Simulation summary

MoRhPt$_{6}$ (C2/m) by DFT (r2SCAN) => perceptual lightness L* 89, CIELAB a* 0.00, CIE b* 3, C*$_{ab}$ 3
CuRh5Y2B2 (P4/mbm, no. 127) by DFT (r2SCAN) => perceptual lightness L* 78, CIELAB a* 2, CIE b* 6, C*$_{ab}$ 6